First-principles data

Formula; System; Method; Fermi-referenced Cu 2p3/2 XPS binding energy calibrated to a single measured peak [eV]; Cu 2p3/2 BE shift from the substrate signal [eV]
bare Cu(111); "surface Cu atom (bonded to 9 Cu, and to 2 C of the adsorbate; 0.2 Å above the adsorbate-free surface's top heavy atom) beside intact adsorbed C2H4, coverage 1.14 per nm²"; PBEsol ΔSCF on r2SCAN+rVV10 geometries; 933.01; 0.20